compound	space group	case	functional	remark	result
A-lanthanum(III) oxide	-	Co_La defect, charge -2, spin 1, about C1 symmetry, nucleus: La with 7 O at 2.36 to 2.74 Å and 1 Co at 3.08 Å, 3.08 Å from the atom with the most spin	r2SCAN on HSE06 geometries	hardly checked against measurements for such a metal; the isotropic part lacks core polarization	isotropic part of the ¹³⁹La hyperfine tensor -3.65 MHz; anisotropic HF constant b of ¹³⁹La (defined by A∥ = a + 2b) -0.47 MHz
free-standing (011) slab of polar orthorhombic (Pca21) Hf0.5Zr0.5O2 with 8 cation layers	-	polar axis: c, ordering: alternate Hf/Zr planes, positive-face adsorbate: Cl⁻, negative-face adsorbate: H⁺, coverage: 1 of each per 37 Å² cell	r2SCAN+rVV10	not checked against measurements; the bare film is only metastable; sensitive to the arrangement of H	shift in bulk-based ionization potential from the bare-slab value (averaged over both surfaces) 1.22 eV
zincblende carborundum	-	I_C defect, charge state +1, free-carrier scattering neglected, defect concentration 1 × 10²⁰ cm⁻³	r2SCAN + T-matrix and Boltzmann transport	this method missed its lab check on dopants that give free carriers; may not be converged in the phonon mesh	κ_lat at 300 K with the defects modeled as pure mass disorder 190 W/m-K
clean AlAs(001)-c(4×4)β	-	reaction Ga(CH3)3(g) → Ga(CH3)2* + CH3* (dissociative adsorption) at the two atoms of one dimer (bare As and bare As), the dimer is the middle one of its block, 1.28 nm² cell	RPBE//r2SCAN+rVV10	not checked against measurements	ΔE_ads before reaction (negative if bound) 0.18 eV; reaction energy from separated reactants to product 0.06 eV
tantalum mononitride	P-6m2, #187	freestanding nanowire (growth direction [2-1-10], diameter 1.56 nm), 52 atoms per unit cell, composition Ta26N26	PBEsol on rescaled r2SCAN geometries	not checked against measurements	per-atom excess energy E_exc vs. bulk (0 K) 0.601 eV atom⁻¹; excess energy normalized by the nominal surface area at 0 K 3.52 J/m^2
rhombohedral LaAlO3	R-3c	Ca on La's site next to Hf on Al's site, charge 0, atom: Hf with 6 O at 2.00 to 2.04 Å, part of the defect	HSE06 ΔSCF on r2SCAN geometries	such values missed their lab check, which had only other elements; the frozen core may make Hf's shifts 10 to 20% too large	Hf 4f core-level shift with respect to Hf_Al in the +1 charge state -0.15 eV
reaction of HF with SiF3–N(CH3)SiH3 (model compound for SiCN) that cleaves the Si–N linkage in aqueous solution	-	extra explicit waters: 3, etchant: 1 M, mechanism: associative	LC-ωPBE-D3(BJ)/SMD//B3LYP-D4	this method missed its lab check	free-energy change at 25 °C on going from the separated reactants to the fourth transition state (in which Si–N breaks and H is transferred) -3.8 kJ mol⁻¹; Gibbs free energy of the product complex relative to the separated reactants at 25 °C -76.6 kJ mol⁻¹
Au at the coincidence interface of Cu(111) with β-Si3N4(0001)	-	one solute atom per 0.50 nm², matched at 9:1 surface cells, rotated by 0°, Si3N4 strained by -0.3% and -0.3%	r2SCAN	not checked against measurements; an idealized interface, with no sites tried inside the Si3N4; the fracture surfaces are metastable; may not be fully relaxed; the conductor would break within itself first; includes a transfer of charge that parted faces wouldn't have	fracture-surface segregation energy of a solute from a substitutional site in bulk Cu to the Si3N4 fracture surface, negative if bound 0.66 eV
elementary step SiH2I2* → SiHI2* + H* on the Pt-precovered (17.7 per nm²) Si-terminated PtSi(011) surface, axes b < a < c	-	periodic surface cell of 1.58 square nanometres	rev-vdW-DF2	this method missed its lab check on clean surfaces' barriers; a pose with a barely broken bond is lower; an adsorbed state may be short-lived; the saddle is mainly another motion than the bond's breaking	ETS − E(separately adsorbed products) 1.20 eV
bilayer of GaSe-type GaInS2 (S-In-Ga-S from the bottom) on HfSe2 in AbC BccB stacking	-	atomic planes listed from the bottom, A/B/C for anions, layers strained to share one in-plane unit cell	rev-vdW-DF2 with spin-orbit coupling	not checked against measurements	vacuum-aligned VBM at Γ (upper-side vacuum) -5.202 eV; wavefunction weight on layer 1 from the bottom at the valence band edge Ev 100 %; wavefunction weight on layer 2 from the bottom at the valence band edge Ev 0.00 %; vacuum-aligned CBM at M (top-side vacuum reference) -4.903 eV; proportion of the conduction-band-edge state localised in layer 1 from the bottom 99 %; proportion of the conduction-band-edge state localised in layer 2 from the bottom 1 %
TiO2(101) (anatase, clean surface)	-	ordered monolayer of the phosphonic acid C11H23O3P (R-PO(OH)2 → RPO3H* + H*, R = undec-10-enyl, H* on a surface anion), grafting density 5.17 molecules/nm², 2 per simulation cell	r2SCAN+rVV10 on rev-vdW-DF2 geometries	not checked against measurements; protons moved, so the layer isn't quite the equation's product	energy of reaction per attached molecule starting from the unfunctionalised substrate and the gas (negative if downhill) -2.86 eV
(0001) face of beta-Si3N4 carrying 6.0 NH2 sites and 6.0 NH sites per nm²	-	band of the C-H stretch of CH bonded to two C and Ru (the lower in wavenumber of 2 such; 2 modes per cell) at the reacting site after the step Ru(chd)(CO)3 → Ru(chd)(CO)2* + CO (chd = 1,3-cyclohexadiene), slab model with a cell area of 1.5 nm²	r2SCAN+rVV10	not checked against measurements; the product may have lower forms	IIR per cell (E ⊥ surface) 0.5 km/mol